DFT results

Crystal & Symmetry & Theory & Result \\
\hline
SnTa2O6 & C2/m & r2SCAN & Sn 5s orbital occupancy per atom 1.9; normalized first moment of the occupied Sn 5s projected density of states about the VBM -3.87 eV; Sn 5p orbital occupancy per atom 0.8; normalized first moment of the occupied Sn 5p projected density of states about the VBM -4.61 eV; Ta 5d orbital occupancy per atom 2.4; normalized first moment of the occupied Ta 5d projected density of states about the VBM -5.30 eV \\
LuNiSn & Pnma & r2SCAN & Lu 5d orbital occupancy per atom 2.2; centroid of the occupied Lu 5d PDOS (EF = 0) -2.67 eV; Lu 4f orbital occupancy per atom 14; centroid of the occupied Lu 4f PDOS (EF = 0) -5.06 eV; Ni 3d orbital occupancy per atom 8.9; centroid of the occupied Ni 3d PDOS (EF = 0) -1.82 eV \\
IrIn2Ga & I4_1/amd & r2SCAN & Ir 5d orbital occupancy per atom 8.0; normalized first moment of the occupied Ir 5d projected density of states about the VBM -3.17 eV; In 5s orbital occupancy per atom 1.3; normalized first moment of the occupied In 5s projected density of states about the VBM -5.36 eV; In 5p orbital occupancy per atom 1.6; normalized first moment of the occupied In 5p projected density of states about the VBM -2.90 eV \\
SrTe2 & Pnma & r2SCAN+rVV10 & Te 5s orbital occupancy per atom 1.9; normalized first moment of the occupied Te 5s projected density of states about the VBM -10.65 eV; Te 5p orbital occupancy per atom 4.7; normalized first moment of the occupied Te 5p projected density of states about the VBM -2.24 eV \\
C13H21ClO4 & P-1 & r2SCAN+rVV10 & Cl 3p orbital occupancy per atom 5.2; normalized first moment of the occupied Cl 3p projected density of states about the VBM -2.19 eV \\
MnIrZn4 & Cmcm & r2SCAN & Mn 3d orbital occupancy per atom 5.7; centroid of the occupied Mn 3d PDOS (EF = 0) -3.18 eV; Ir 5d orbital occupancy per atom 8.5; centroid of the occupied Ir 5d PDOS (EF = 0) -2.74 eV; Zn 3d orbital occupancy per atom 10; centroid of the occupied Zn 3d PDOS (EF = 0) -7.72 eV \\
Mg2Pd3Sn2 & R3m & r2SCAN & Pd 4d orbital occupancy per atom 9.5; centroid of the occupied Pd 4d PDOS (EF = 0) -3.58 eV; Sn 5s orbital occupancy per atom 1.5; centroid of the occupied Sn 5s PDOS (EF = 0) -7.94 eV; Sn 5p orbital occupancy per atom 3.2; centroid of the occupied Sn 5p PDOS (EF = 0) -3.32 eV \\
AgTeO3 & P2_1/c & r2SCAN & Ag 4d orbital occupancy per atom 9.9; normalized first moment of the occupied Ag 4d projected density of states about the VBM -1.68 eV; Te 5s orbital occupancy per atom 1.1; normalized first moment of the occupied Te 5s projected density of states about the VBM -9.51 eV; Te 5p orbital occupancy per atom 1.6; normalized first moment of the occupied Te 5p projected density of states about the VBM -5.58 eV \\
BiFeIO6 & P-31c & r2SCAN & I 5p orbital occupancy per atom 1.7; normalized first moment of the occupied I 5p projected density of states about the VBM -7.79 eV; O 2p orbital occupancy per atom 4.9; normalized first moment of the occupied O 2p projected density of states about the VBM -4.28 eV \\
Pd7CuAs2 & I4/mmm & r2SCAN & As 4p orbital occupancy per atom 3.4; centroid of the occupied As 4p PDOS (EF = 0) -5.07 eV \\
NaPbRhF6 & P4_2nm & r2SCAN & Pb 6s orbital occupancy per atom 1.9; normalized first moment of the occupied Pb 6s projected density of states about the VBM -5.62 eV; Pb 6p orbital occupancy per atom 0.6; normalized first moment of the occupied Pb 6p projected density of states about the VBM -4.95 eV; Rh 4d orbital occupancy per atom 7.1; normalized first moment of the occupied Rh 4d projected density of states about the VBM -1.84 eV \\
PdC8O2N2H10I2 & P-1 & r2SCAN+rVV10 & C 2p orbital occupancy per atom 2.7; normalized first moment of the occupied C 2p projected density of states about the VBM -5.71 eV; O 2p orbital occupancy per atom 4.1; normalized first moment of the occupied O 2p projected density of states about the VBM -6.25 eV; I 5p orbital occupancy per atom 5.4; normalized first moment of the occupied I 5p projected density of states about the VBM -1.16 eV \\
ordered V3In0.25Al0.75 & Pmmm & r2SCAN & Al 3p orbital occupancy per atom 2.7; centroid of the occupied Al 3p PDOS (EF = 0) -2.62 eV \\
CaRhGaGe2 & I-4m2 & r2SCAN & Ge 4s orbital occupancy per atom 1.3; centroid of the occupied Ge 4s PDOS (EF = 0) -9.36 eV; Ge 4p orbital occupancy per atom 3.1; centroid of the occupied Ge 4p PDOS (EF = 0) -3.62 eV \\
InTaO3 & C2/m & r2SCAN & In 5s orbital occupancy per atom 1.6; normalized first moment of the occupied In 5s projected density of states about the VBM -2.44 eV; In 5p orbital occupancy per atom 0.7; normalized first moment of the occupied In 5p projected density of states about the VBM -2.96 eV; Ta 5d orbital occupancy per atom 2.3; normalized first moment of the occupied Ta 5d projected density of states about the VBM -5.18 eV \\
YCoFeO5 & P2_1/c & r2SCAN+U & O 2p orbital occupancy per atom 5.0; normalized first moment of the occupied O 2p projected density of states about the VBM -3.24 eV \\
In2GaSn & Fm-3m & r2SCAN & Ga 4p orbital occupancy per atom 1.6; centroid of the occupied Ga 4p PDOS (EF = 0) -3.53 eV; Sn 5s orbital occupancy per atom 1.5; centroid of the occupied Sn 5s PDOS (EF = 0) -6.55 eV; Sn 5p orbital occupancy per atom 2.3; centroid of the occupied Sn 5p PDOS (EF = 0) -3.19 eV \\
MgRhIn5 & P4/mmm & r2SCAN & Rh 4d orbital occupancy per atom 8.5; centroid of the occupied Rh 4d PDOS (EF = 0) -2.46 eV; In 5s orbital occupancy per atom 1.2; centroid of the occupied In 5s PDOS (EF = 0) -5.63 eV; In 5p orbital occupancy per atom 2.1; centroid of the occupied In 5p PDOS (EF = 0) -3.55 eV \\
SrAg2AuIn & Imm2 & r2SCAN & In 5p orbital occupancy per atom 2.5; centroid of the occupied In 5p PDOS (EF = 0) -2.73 eV \\
Cs2UNp2S6 & C2/m & r2SCAN+rVV10 & Np 5f orbital occupancy per atom 4.1; normalized first moment of the occupied Np 5f projected density of states about the VBM -0.82 eV; S 3p orbital occupancy per atom 4.6; normalized first moment of the occupied S 3p projected density of states about the VBM -3.21 eV \\
Hf2Pt2GaSb & I-42d & r2SCAN & Ga 4p orbital occupancy per atom 2.5; normalized first moment of the occupied Ga 4p projected density of states about the VBM -2.42 eV; Sb 5s orbital occupancy per atom 1.5; normalized first moment of the occupied Sb 5s projected density of states about the VBM -10.28 eV; Sb 5p orbital occupancy per atom 3.6; normalized first moment of the occupied Sb 5p projected density of states about the VBM -3.83 eV \\
La2NS & R-3m & r2SCAN & S 3p orbital occupancy per atom 4.5; centroid of the occupied S 3p PDOS (EF = 0) -4.21 eV \\
mullite-type Bi2Ga2Al2O9 & - & r2SCAN & Ga 4p orbital occupancy per atom 0.7; normalized first moment of the occupied Ga 4p projected density of states about the VBM -3.69 eV; Al 3p orbital occupancy per atom 0.7; normalized first moment of the occupied Al 3p projected density of states about the VBM -3.17 eV; O 2p orbital occupancy per atom 5.1; normalized first moment of the occupied O 2p projected density of states about the VBM -2.36 eV \\
NbRhAuZn & P4mm & r2SCAN & Nb 4d orbital occupancy per atom 4.2; centroid of the occupied Nb 4d PDOS (EF = 0) -2.36 eV; Rh 4d orbital occupancy per atom 8.4; centroid of the occupied Rh 4d PDOS (EF = 0) -2.78 eV; Au 5d orbital occupancy per atom 9.7; centroid of the occupied Au 5d PDOS (EF = 0) -5.25 eV \\